DFT results

Formula  Space group  Case  Theory  Phonon cutoff energy [meV]
MgRh4Ga3  R-3m  -  r2SCAN meta-GGA  42
zinc-blende GaN  F-43m  holes  PBEsol on HSE06 bands with spin–orbit coupling  91
Ca2ZrIr3  P63/mmc  -  r2SCAN meta-GGA  32
211 MAX phase AlCTi<sub>2</sub>  -  -  r2SCAN meta-GGA  85
cubic Cu<sub>4</sub>PtZr  F-43m  -  PBEsol with spin–orbit coupling  44
cubic Laves phase Pd<sub>2</sub>Sr  Fd-3m  -  r2SCAN meta-GGA  26
Pd2Zn  Pnma  -  r2SCAN meta-GGA  29
HfGeS  P4/nmm  -  r2SCAN meta-GGA  40